DFT results

Task: estimate the r2SCAN + Boltzmann transport with a constant mean free path result for AuCu3-type ScIn₃ [Pm3̄m, #221] (r2SCAN lattice parameters and atomic positions) (remark: this method missed its lab check).
Answer: 1/(e·abs(mean RH)) at 295 K 3.81 ×10²² cm⁻³ and Hall mobility per nanometre of carrier mean free path (T = 295 K) 1.47 cm²/(V s)

Task: estimate the G0W0 from r2SCAN + r2SCAN+rVV10 relaxation energies result for a P interstitial defect in 2H-molybdenum ditelluride (remark: a lower state may be missing; a charge may not be stable; not converged with the cell's size; not checked against measurements).
Answer: (+1/-1) defect level above the top of the valence band 0.97 eV